crystal	space group	case	functional	remark	result
monoclinic Ge₄SSe₂Te	#6	ε_[001] = +4.5%, uniaxial	GW (G0W0@PBE)	-	calculated minimum vertical band gap 0.827 eV
orthorhombic Al₃Ga₂Sb₄As	#44	-	MACE-MPA-0 (machine-learned potential)	-	Debye characteristic temperature from elastic data 260.7 K
ZrTiMo2Si4	Pmm2	-2% uniaxial strain along [001]	GGA-PBEsol	-	D(E) averaged from about 0.2 eV below to about 0.2 eV above E_F 0.573 states/eV per atom
orthorhombic GaIn₂Sb₃	#44	-	r²SCAN	without LO-TO splitting	highest-frequency Γ mode without LO–TO splitting 205 cm^-1
orthorhombic Cr₂KF₇	#65	-	PBE+U	-	V/N 13.6 Å3/atom
rhombohedral AlIn₄P₅	#160	biaxially strained by -1.2% in the (101̄0) plane	GGA-PBE	-	V/N 24.9 Å3/atom
GeSi2	P-3m1	+2% biaxial strain in the (0001) plane	HSE06@PBE	-	calculated band gap E_g 0.97 eV
Mg3Na2P2S	P4/mmm	-1.6% biaxial strain in the (001) plane	GGA-PBEsol	without LO-TO splitting	highest-frequency Γ mode without LO–TO splitting 389 cm^-1